DFT results

[r2SCAN meta-GGA] NaLi3H4 (Cmmm, no. 65): mass density = 1.04 g/cm³, energy above the lowest-energy combination of other phases = 43 meV per atom, cohesive energy Ec = 2.27 eV atom⁻¹
[DFT (PBE)] PtHg2(111) surface (P4/mmm, no. 123): work function φ = 4.50 eV